{"formula": "W2CoNi(110) slab", "sg": "Pmmm", "case": "d_slab = 10.9 Å", "xc": "PET-OMat-S (machine-learned potential)", "surface energy [J/m2]": 2.5}
{"formula": "Bi5SbSeTe8", "sg": "Cm", "xc": "PBE+D3", "remark": "doubtful: it includes the strain energy of another functional's geometry", "energy of formation [eV/atom]": -0.2}
{"formula": "Be2LaYO5", "sg": "Cc", "xc": "SevenNet-l3i5 (machine-learned potential)", "energy of formation [eV/atom]": -3.1}
{"formula": "HfZrS3Te", "sg": "Cm", "case": "sheet, 2 layers", "xc": "PBE", "remark": "doubtful", "density of states within about 0.2 eV of the Fermi level [states/eV per atom]": 0.110}
{"formula": "Zr3Mn2Ga6", "sg": "Pmmn", "case": "Ge_Ga defect (9-fold site), Ge doping level: 4.17%", "xc": "PBEsol", "density of states within about 0.4 eV of the Fermi level [states/eV per atom]": 0.524, "spin polarisation near the Fermi level [%]": 3.75, "net spin moment of the cell [μB]": 13.79, "largest spin moment on one atom [μB]": 2.009}
{"formula": "Sn2SiGeO8", "sg": "Immm", "xc": "r2SCAN+rVV10", "energy of formation [eV/atom]": -2.1}
{"formula": "CdZn4SSe4(100) slab", "sg": "Imm2", "case": "d_slab = 4.1 Å", "xc": "PBE", "mean distance to the nearest neighbour [Å]": 2.378, "distance between the film's outermost nuclei [Å]": 2.908, "shortest distance between two atoms [Å]": 2.302}
{"formula": "Be2CdZnTeSe3", "sg": "Cm", "xc": "revPBE+D3", "volume [Å³/atom]": 22}